Computed values

We ran LAK on r2SCAN geometries on an O atom (bonded to 4 Zn at 1.94 to 2.23 Å) in Ga-Zn-O in the amorphous phase (Ga:Zn at. ratio 1:2) (defect-free, quenched sample 4) (remark: such values missed their lab check; a learned potential made the glass; the sign means little, as η is near 1) and found that its quadrupole coupling C_Q of ¹⁷O is -0.55 MHz.

We ran HSE06 on r2SCAN geometries on a Ga atom (bonded to 4 O; 3.92 Å from the defect) at an O vacancy (charge +2; the missing O was bonded to 4 In; nearest metals In at 2.3 Å, In at 2.5 Å, In at 2.6 Å, Zn at 3.2 Å and In at 3.4 Å) in a-In–Ga–Zn–O with cation ratio In:Ga:Zn = 4:2:3 (remark: such values missed their lab check; a learned potential made the glass) and found that its quadrupole coupling C_Q of ⁷¹Ga is -14.4 MHz.

We ran rev-vdW-DF2 on adsorbed Si2H6 on CoSi(100) (mixed Co/Si termination, 13.7 Si/nm² preadsorbed) (1.17 nm² cell) (remark: this method missed its lab check on clean surfaces; an adsorbed state may be short-lived; it may split as it lands; it binds differently on the clean surface) and found that its change in adsorption energy from the clean surface (positive if weaker) is 1.85 eV.

We ran HSE06 ΔSCF on r2SCAN geometries on a complex of a lithium interstitial and a gallium-on-arsenic antisite in ZB GaAs (charge -1, atom: Li with 7 Ga at 2.43 to 2.94 Å and 3 As at 2.56 Å, part of the defect) (remark: such values missed their lab check, which had only other elements; one k-point can split like atoms by about 0.3 eV) and found that its core-level Li 1s binding-energy shift (relative to Li on Ga's site at charge -2) is 2.21 eV.

When a single W adatom at a close-packed step on the Rh(100) surface is calculated with RPBE (remark: the adatom is metastable, as it's lower once it enters or rearranges the surface), the energy at the step's foot relative to the terrace is -0.338 eV.

When a substitutional nickel impurity at the titanium site in rutile (TiO2) (net spin 0 μB at charge 0 and 1 μB at charge -1) is calculated with DD-r2SCAN + one-dimensional multiphonon theory with HSE06 coupling (remark: the same atoms are lower as another defect; the spin is unsure; a lower electronic state was found; depends on the cell's size; the host also self-traps holes; other routes probably dominate; such values missed their lab check badly, and real capture can be far faster), the direct multiphonon capture cross-section at 300 K (hole capture at charge -1) is 3e-19 cm².

When an O atom (bonded to 4 In; 2.91 Å from the defect) at interstitial H (charge +1; as a hydroxyl; nearest metals Ga at 2.5 Å, In at 2.6 Å, In at 2.6 Å, In at 2.9 Å and In at 3.1 Å) in amorphous In-Ga-Zn oxide (In:Ga:Zn = 5:1:3) is calculated with LAK on r2SCAN geometries (remark: such values missed their lab check; a learned potential made the glass; the sign means little, as η is near 1), the quadrupole coupling C_Q of ¹⁷O is 3.65 MHz.

When a bilayer of GaSe-type GaInS2 (S-In-Ga-S from the bottom) on GaSe in AbbA BccB stacking (sites lettered from the bottom, anions in capitals, strained to a common lattice) is calculated with optB86b-vdW (remark: not checked against measurements), the valence band maximum relative to the vacuum above is -5.622 eV and the conduction band minimum relative to the vacuum above is -4.508 eV.